isolated slab with 6 metal-atom layers built from bulk P21/c Hf0.5Zr0.5O2 in the (001) orientation, Hf and Zr in alternate planes, 2×1 cell, bare, doped with 1 Si for Hf per 53 Å² cell, dopants in the outermost cation layer at the face with the lower vacuum level before doping by LDA on r²SCAN+rVV10 geometries (remark: not checked against measurements; includes a lasting rearrangement of the host) -> dissolution energy of SiO2 (α-cristobalite) with formation of monoclinic HfO2 -0.566 eV per Si, doping-induced shift in the vacuum-level offset (high-E_vac side minus low-E_vac side, as assigned before doping) -0.71 eV
free-standing (0001) La2O3 slab (hexagonal, P-3m1) comprising 6 cation layers, indexed on a 3.9 × 3.9 × 6.1 Å cell, 2×2 cell, bare, doped with 1 Si for La and 1 N for O per 53 Å² cell, dopants in the middle layers by r²SCAN on r²SCAN+rVV10 geometries (remark: not checked against measurements) -> solution energy (taking up α-cristobalite and NH3 and giving off hexagonal La2O3 and H2O) 3.377 eV per Si, magnitude of the doping-induced change in the vacuum-level step 0.31 eV
a free-standing (-111) film of 6 cation layers cut from monoclinic (P21/c) ZrO2, 2×1 cell, bare, doped with 1 Si for Zr per 89 Å² cell, dopants in the second cation layer by r²SCAN on r²SCAN+rVV10 geometries (remark: not checked against measurements) -> dissolution energy of SiO2 (α-cristobalite) with formation of monoclinic ZrO2 2.119 eV per Si, doping-induced change in the vacuum level difference (dopant-side surface minus opposite surface) -0.06 eV